Calculated properties

| crystal | symmetry | case | method | remark | result | experiment |
|---|---|---|---|---|---|---|
| Si | P2221 | neutral Si vacancy (site 5 of 7), 72-atom cell | HSE06 | - | computed widest gap in the density of states around E_F 0.979 eV; computed occupied-unoccupied gap 0.979 eV | undoped Si (crystalline, Fd-3m): band gap = 1.1 eV |
| LaAlS3 | R-3c | - | HSE06 | - | computed energy gap 2.22 eV | - |
| Sc5AsSe4 | #71 | V_Se^0 center (site 1 of 2), supercell size: 30 atoms | r2SCAN | - | average outward relaxation of the first-neighbor shell around the defect -0.015 angstrom; displacement d_max of the most displaced host atom 0.066 angstrom | - |
| Ti3Pd3Ge2Si | #189 | (10-10) surface plane, t_film = 17.0 Å | HSE06 | - | computed energy gap 0.00 eV | - |
| Al2S3 | - | Sn substituting for Al (6-fold site) in a sheet, 1 in 8 | EV93 | doubtful | work function 4.51 eV | - |
| Hf3ZrN4O2 | #38 | - | HSE06 | - | enthalpy of formation -2.40 eV atom⁻¹ | - |
| Ti2Nb2GaC3 | #194 | - | LDA+SOC | - | density of electronic states g(E) within roughly 0.4 eV on either side of the Fermi level 0.458 states/eV per atom | - |
| Hf3Fe8Sn | #8 | Cu_Fe center (site 2 of 4), 1 out of 24 | GAM | - | density of electronic states g(E) within roughly 0.4 eV on either side of the Fermi level 0.668 states/eV per atom; near-E_F spin polarization -27.96 %; total spin moment per cell 45.46 μ_B; highest spin magnetic moment among all atomic sites 2.307 μ_B | - |
| ordered In0.125Ga0.875 | #139 | - | LDA | - | computed energy gap 0.00 eV | - |
| SrCaPI | #160 | V_Sr^0 center, supercell size: 28 atoms | r2SCAN | - | computed widest gap in the density of states around E_F 1.556 eV; computed occupied-unoccupied gap 0.470 eV | - |
| Pb3CdSSe3 | - | Se_S^0 center in a sheet, supercell size: 32 atoms | LDA | doubtful | E_vac − E_CBM 3.91 eV | - |
| Si8C2Sn5Ge | #121 | - | r2SCAN | doubtful: the cell and its end members may not have kept one structure | mixing energy relative to Si4CGe3 and Si4CSn3 in the P-4m2 structure 14.21 meV atom⁻¹ | - |